| formula | system | functional | remark | A_iso(²⁹Si) [MHz] | axial component b of the ²⁹Si hyperfine tensor (A∥ = a + 2b) [MHz] |
|---|---|---|---|---|---|
| diamond cubic Si | Ga_{Si}–In_{Si} complex, charge -1, spin 1/2, about C3v symmetry, nucleus: Si with 4 Si at 2.35 to 2.36 Å, 7.94 Å from the atom with the most spin, mean of 3 alike | DD-PBE0 on HSE06 geometries | the isotropic part lacks core polarization | -8.28 | -1.54 |